Formula & Symmetry & Case & Functional & Remark & Result \\
\hline
BeCaPH & P3m1, #156 & - & HSE06 & - & calculated band gap 1.80 eV \\
Nb$_4$B$_2$SnTe & P-6m2, #187 & - & HSE06 & - & lowest optical phonon at the zone centre (negative if imaginary) 90.06 cm⁻¹ \\
Bi$_2$Mg$_3$CaN$_6$ & P1, #1 & - & r2SCAN+D3(BJ)-ATM & - & calculated band gap 0.93 eV \\
WSTe & R3m, #160 & biaxially strained by +2% in the (0001) plane & SevenNet-0+D3(BJ) (machine-learned potential) & - & volume 20.7 Å³ per atom \\
AlCo3Ge2 & P6/mmm & on the lattice of SnCo3Ge2 & PBEsol & - & net moment 0.04 μB per atom \\
FeMoV$_2$ & Fm-3m, #225 & - & HISS & - & volume 12.7 Å³ per atom \\
In$_2$ZnIr & P6$_3$/mmc, #194 & - & PET-OMAD-S (machine-learned potential) & without LO-TO splitting & top optical phonon 202 cm⁻¹ \\
Mg2Be3S2Se3 & R3m & - & BEEF-vdW & - & energy of formation -1.00 eV per atom \\
AlNi$_2$ & I4/mmm, #139 & in the Pt$_2$Al lattice & MACE-MPA-0 (machine-learned potential) & without LO-TO splitting & top optical phonon 181 cm⁻¹ \\
In$_7$As$_2$Sb$_5$ & R3m, #160 & uniaxially strained by -1.5% along [11-20] & revPBE0 & - & volume 33.3 Å³ per atom \\
PbSnSr$_3$Li$_4$N$_6$ & Cm, #8 & - & MACE-MPA-0 (machine-learned potential) & - & energy of formation -0.36 eV per atom \\
Al$_2$MnS$_2$Se$_2$ & P1, #1 & - & vdW-DF-cx+U & - & largest spin moment on one atom 4.559 μB \\